DFT results

- zincite (zinc(II) oxide), substitutional Pd on the Zn site, charge -1, spin 1/2, about Cs symmetry, nucleus: Zn with 4 O at 1.97 to 1.98 Å, 5.05 Å from the atom with the most spin: hybrid DFT (HSE06) (remark: the isotropic part lacks core polarization) smallest-magnitude principal value of the ⁶⁷Zn hyperfine tensor 2.74 MHz, principal component of A(⁶⁷Zn) with the second-largest absolute value 2.79 MHz, ⁶⁷Zn HFC tensor eigenvalue of greatest magnitude 3.57 MHz